formula & case & theory & remark & result \\
\hline
bare Ge(100), with buckled dimers (p(2×2)) & reaction Hf(NMe2)4 → Hf(NMe2)3* + NMe2* (dissociative adsorption), 1.28 nm² cell & RPBE//r2SCAN+rVV10 & r2SCAN+rVV10 missed its lab check on barriers & activation barrier (from the adsorbed state) 0.53 eV; transition-state energy (relative to the separated reactants) 0.51 eV; reverse barrier 0.15 eV \\
silanol-terminated alpha-cristobalite SiO2 (101) surface, 4.9 OH nm⁻², all single silanols & etch step (*CH2)(*O)2SiF + H(g) → (*O)2SiHF + *CH2• (H• breaking the Si-C back bond, from the Si side; CH2 in place of one of the site's O neighbours), 1.63 nm² cell & ωB97M-V//r2SCAN+rVV10 with a CCSD(T) cluster correction & this method missed its lab check on barriers; semilocal DFT tends to lower or remove radicals' barriers & activation barrier (from the adsorbed state) 1.02 eV; transition-state energy (relative to the separated reactants) 1.02 eV; reverse barrier 0.61 eV; overall barrier (largest rise from any state to a later one) 1.02 eV \\
OH-terminated amorphous HfO2 (6.7 OH nm⁻²) & reaction [C5H7O2]* + Hf(NEtMe)4 → NEtMe* + [C5H7O2]Hf(NEtMe)3* (Hf(NEtMe)4 = tetrakis(ethylmethylamido)hafnium) at a full inhibitor layer of acetylacetone (enol) (bound by Hacac + OH* → C5H7O2* + H2O; 3.3 per nm²), 1.19 nm² cell & ωB97M-V//r2SCAN+rVV10 & not checked against measurements; a higher saddle may lie on the way; an unconfirmed saddle; crowded by its periodic images; one patch of a glass that a learned potential made & activation barrier (from the adsorbed state) 2.28 eV \\
Si(001)-(2×1):H surface, apart from the reacting sites & reaction Cl* + H* → HCl(g) (recombinative desorption) at the two atoms of one dimer (Si-Cl and Si-H), 2.36 nm² cell & HSE06-D3(BJ)//r2SCAN+rVV10 with a CCSD(T) cluster correction & r2SCAN+rVV10 missed its lab check on barriers; no saddle was found & activation barrier 2.99 eV \\
amorphous Al2SiO5 & reaction Al-O + H2O → Al-OH + H-O of one molecule with one Al-O bond, at one 1.81 Å bond picked as typical, with the attacked Al bonded to 4 O, and the leaving O to 3 Al at angles of 110° and 115° to the bond & rev-vdW-DF2 on r2SCAN+rVV10 geometries & barely checked against measurements; a learned potential made the glass; other bonds change too; probably about 0.2 eV too low, to judge by coupled cluster on molecules; the search is unsure in glasses with a metal; includes the molecule's move from another atom, where it may react more easily; the attacked bond doesn't fully break & activation barrier (from the molecule's lowest state beside the bond) 1.92 eV \\
H-terminated Ge0.875Sn0.125(001)-(2×1) apart from the reaction site, pseudomorphically strained to Ge (−1.9%) & reaction Ge2H6(g) → GeH3* + GeH3* (dissociative adsorption) at the two atoms of one dimer (bare Ge and bare Ge), 2.56 nm² cell & HSE06-D3(BJ)//r2SCAN+rVV10 & r2SCAN+rVV10 missed its lab check on barriers; one random arrangement of the alloy & activation barrier (from the adsorbed state) 0.54 eV; transition-state energy (relative to the separated reactants) -0.20 eV; reverse barrier 2.03 eV; overall barrier (largest rise from any state to a later one) 0.54 eV \\
clean TiN(100) surface & reaction HBpin → C6H12BO2* + H* (by C-H scission, with the H going to the surface's N; HBpin = pinacolborane), 1.16 nm² cell & rev-vdW-DF2//r2SCAN+rVV10 & r2SCAN+rVV10 missed its lab check on barriers & activation barrier (from the adsorbed state) 1.39 eV; transition-state energy (relative to the separated reactants) -0.06 eV \\
Ru (0001), bare & reaction nPrCOOH → C4H7O2* + H* (by O-H scission; nPrCOOH = butanoic acid), 1.01 nm² cell & r2SCAN+rVV10 & this method missed its lab check on barriers & activation barrier (from the adsorbed state) 0.37 eV; transition-state energy (relative to the separated reactants) -0.90 eV \\
bare W(110) & reaction Mo(NMe2)4 → C8H23MoN4* + H* (by C-H scission; Mo(NMe2)4 = tetrakis(dimethylamido)molybdenum), 1.13 nm² cell & rev-vdW-DF2//r2SCAN+rVV10 & r2SCAN+rVV10 missed its lab check on barriers; a lower, reacted state exists; other bonds change too; the adsorbed molecule has a nearly broken bond & activation barrier (from the adsorbed state) 0.47 eV \\
4H-SiC(0001), with one OH on each top Si atom & reaction O-H* + MoOCl4 → O-MoCl4(OH)*, 0.98 nm² cell & r2SCAN+rVV10 & this method missed its lab check on barriers; a lower path may exist; an electron probably moves on adsorption; on the hexagonally stacked one of this polytype's two terraces & activation barrier (from the adsorbed state) 1.35 eV \\
clean Si(001)-(2×1) surface with a nearby Sb atom in the nearest equivalent top site without a bond to the reaction site & reaction BH3(g) → BH2* + H* (dissociative adsorption) at the two atoms of one dimer (bare Si and bare Si), 2.36 nm² cell & HSE06-D3(BJ)//r2SCAN+rVV10 & r2SCAN+rVV10 missed its lab check on barriers & activation barrier (from the adsorbed state) 0.07 eV; transition-state energy (relative to the separated reactants) -2.13 eV; reverse barrier 0.02 eV \\
amorphous HfSiO4 & reaction Si-O + H2O → Si-OH + H-O of one molecule with one Si-O bond, at one 1.65 Å bond picked for a low transition state, with the attacked Si bonded to 4 O, and the leaving O to 1 Si and 2 Hf at angles of 102° and 127° to the bond & r2SCAN+rVV10 & barely checked against measurements; a learned potential made the glass; other bonds change too; probably about 0.2 eV too low, to judge by coupled cluster on molecules; the search is unsure in glasses with a metal; the highest of 2 saddles; includes the molecule's move from another atom, where it may react more easily; the attacked bond doesn't fully break; a higher saddle may lie on the way & activation barrier (from the molecule's lowest state beside the bond) 0.36 eV \\
non-crystalline MgSiO3 & reaction Si-O + NH3 → Si-NH2 + H-O of one molecule with one Si-O bond, at the bond with the lowest transition state found & r2SCAN+rVV10 & barely checked against measurements; a learned potential made the glass; probably about 0.2 eV too low, to judge by coupled cluster on molecules; the search is unsure in glasses with a metal; the attacked bond doesn't fully break; a higher saddle may lie on the way; includes the molecule's move from another atom, where it may react more easily & activation barrier (from the molecule's lowest state beside the bond) 1.49 eV \\
otherwise clean germanium(001)-2×1 with one boron atom bonded to the first atom as its dimer partner & reaction H* + H* → H2(g) (recombinative desorption) at neighbouring atoms of two dimers in one row (Ge-H and Ge-H), 2.56 nm² cell & RPBE//r2SCAN+rVV10 & r2SCAN+rVV10 missed its lab check on barriers & activation barrier 1.36 eV; reverse barrier (from the adsorbed products) 0.78 eV \\
amorphous hydrogenated silicon carbonitride (a-SiCN:H) containing 39 at.% hydrogen (Si36N22C28H54 model) & reaction Si-CH3 + NH3 → Si-NH2 + CH4 of one molecule with one Si-CH3 bond, at the bond with the lowest transition state found & PBE0-D3(BJ) on r2SCAN+rVV10 geometries & barely checked against measurements; the glass is a bond-switching model; probably about 0.2 eV too low, to judge by coupled cluster on molecules & activation barrier (from the molecule's lowest state beside the bond) 1.88 eV \\
H-covered Ge(001)-2×1, with one C atom as the first atom's partner in its dimer & reaction H* + H* → H2(g) (recombinative desorption) at neighbouring atoms of two dimers in one row (Ge-H and Ge-H), 2.56 nm² cell & r2SCAN+rVV10 & this method missed its lab check on barriers & activation barrier 1.67 eV; reverse barrier (from the adsorbed products) 0.13 eV \\
non-crystalline ZrSiO4 & reaction Si-O + H2O → Si-OH + H-O of one molecule with one Si-O bond, mean over 3 typical bonds & PBE0-D3(BJ) on r2SCAN+rVV10 geometries & barely checked against measurements; a learned potential made the glass; probably about 0.2 eV too low, to judge by coupled cluster on molecules; the search is unsure in glasses with a metal; at some sites the attacked bond doesn't fully break; includes the molecule's move from another atom, where it may react more easily; at some sites a higher saddle may lie on the way; at some sites the H passes by way of another atom & activation barrier (from the molecule's lowest state beside the bond) 2.25 eV \\
Si0.5Ge0.5(100)-(2×1), with one H on each dimer atom & reaction Si-H* + SiMe3(NMe2) → Si-SiMe3* + HNMe2 (ligand exchange on a hydrogen-ended surface), 1.22 nm² cell & rev-vdW-DF2//r2SCAN+rVV10 & not checked against measurements; one random arrangement of the alloy & activation barrier (from the adsorbed state) 1.13 eV; transition-state energy (relative to the separated reactants) 0.69 eV; reverse barrier (from the adsorbed products) 0.94 eV; overall barrier (largest rise from any state to a later one, desorption included) 1.13 eV \\
OH-terminated amorphous Al2O3 (7.2 OH nm⁻²) & reaction EtSH → SEt* + H* (by S-H scission; EtSH = ethanethiol), 1.11 nm² cell & rev-vdW-DF2//r2SCAN+rVV10 & r2SCAN+rVV10 missed its lab check on barriers; one patch of a glass that a learned potential made; the slab has a lower form & activation barrier (from the adsorbed state) 0.64 eV; transition-state energy (relative to the separated reactants) -0.13 eV \\
clean (110) surface of GaSb & reaction In (adatom) + Ga (top layer) → In (top layer) + Ga (adatom) (an adatom's exchange into the top layer), 1.58 nm² cell & r2SCAN+rVV10 & not checked against measurements & activation barrier 1.03 eV; reverse barrier 0.73 eV \\
amorphous InGaZnO4 with 6.9 OH per nm² & reaction O-H* + O-Sn(NMe2)3* → (O)2Sn(NMe2)2* + HNMe2 (later ligand exchange; following O-H* + Sn(NMe2)4 → O-Sn(NMe2)3* + HNMe2; the grafted Sn is bonded to two O of the surface), 1.16 nm² cell & RPBE//r2SCAN+rVV10 & r2SCAN+rVV10 missed its lab check on barriers; one patch of a glass that a learned potential made & activation barrier 0.50 eV \\
Si52N56H16 supercell representing Si-rich amorphous SiN:H with 13 at% H & reaction Si-N + H2O → Si-OH + H-N of one molecule with one Si-N bond, at one 1.75 Å bond picked as typical, with the attacked Si bonded to 1 H and 3 N, and the leaving N to 3 Si at angles of 108° and 125° to the bond & r2SCAN on r2SCAN+rVV10 geometries & barely checked against measurements; the glass is a bond-switching model; other bonds change too; probably about 0.2 eV too low, to judge by coupled cluster on molecules; the attacked bond doesn't fully break & activation barrier (from the molecule's lowest state beside the bond) 1.87 eV \\
OH-terminated amorphous Ta2O5 (4.7 OH nm⁻²) & reaction C4H9S* → C4H8 + S* + H* at a full inhibitor layer of butanethiol (bound by BuSH + OH* → C4H9S* + H2O; 3.1 per nm²), 1.27 nm² cell & HSE06-D3(BJ)//r2SCAN+rVV10 & r2SCAN+rVV10 missed its lab check on layers' densities and losses; one patch of a glass that a learned potential made; the slab has a lower form & activation barrier 2.09 eV; reaction energy (to the adsorbed products) 1.46 eV; reaction energy (to the separated products) 2.01 eV; desorption energy of the gaseous product 0.55 eV \\
Mo (110), bare & reaction MoO2Cl2 → MoO2Cl* + Cl* at a full inhibitor layer of methanethiol (bound by MeSH → CH3S* + ½ H2; 7.8 per nm²), 1.54 nm² cell & rev-vdW-DF2//r2SCAN+rVV10 & not checked against measurements; an inhibitor lifts off the surface, over an unknown barrier; an unconfirmed saddle; includes a rearrangement of the surface; the adsorbed precursor is ionized, so this holds only at about one per cell; the inhibitors move aside, over an unknown barrier & activation barrier (from the adsorbed state) 0.90 eV \\